Simulation summary

Within PET-OMAD-S (machine-learned potential), Sc3AgAu2Al3 [P31c] (remark: doubtful) is found to have an energy relative to the composition-weighted average of ScAuAl and ScAgAl in their P-62c forms of 5.324 meV atom⁻¹. Within PET-OMAD-S (machine-learned potential), Sc6Ag5AuAl6 [P3] (remark: doubtful) is found to have an energy relative to the composition-weighted average of ScAuAl and ScAgAl in their P-62c forms of -2.694 meV atom⁻¹.